Simulation summary

1. rhombohedral SbAsTe2S (R3m, no. 160): rev-vdW-DF2 formation energy -0.11 eV atom⁻¹
2. rhombohedral GaS (R-3m, no. 166): r2SCAN formation energy -0.77 eV atom⁻¹ [lab value: GaS (P63/mmc): formation enthalpy -194.1 kJ/mol (298 K)]